{"compound": "(101)-oriented α-cristobalite SiO2 with a single-silanol surface concentration of 4.9 × 10¹⁴ cm⁻²", "system": "surface O atom (bonded to Si, and to Hf of the adsorbate; 0.3 Å below the adsorbate-free surface's top heavy atom) beside the adsorbed product of the step O-HfCl2(OH)* + H2O → O-HfCl(OH)2* + HCl (earlier: HfCl4 binds at O-H and loses Cl as HCl, then H2O replaces the grafted group's Cl with OH, releasing HCl), at a coverage of 0.61/nm²", "method": "r2SCAN+rVV10", "remark": "the product may have lower forms", "oxygen–silicon bond length [Å]": 1.61, "substrate–adsorbate bond distance d(O–Hf) [Å]": 1.93}